compound, case, functional, remark, result
"Ga-P co-doped m-Hf₀.₅Zr₀.₅O₂ (P21/c), 3.12 cat% Ga and 3.12 cat% P", "zero pressure, one Hf₁₅Zr₁₅GaPO₆₄ SQS", PBEsol, not checked against measurements, minimum pseudocubic lattice parameter 5.134 angstrom; middle pseudocubic lattice parameter 5.139 angstrom; longest pseudocubic lattice parameter 5.328 angstrom
baddeleyite (zirconia), "nearest-neighbor F_O–F_O pair, charge +1, spin 1/2, on the O site with 3 Zr at a mean 2.09 Å and the O site with 3 Zr at a mean 2.09 Å, about C1 symmetry, nucleus: Zr with 7 O at 2.05 to 2.25 Å, 3.34 Å from the atom with the most spin", r2SCAN on HSE06 geometries, not checked against measurements, C_Q(⁹¹Zr) -29.2 MHz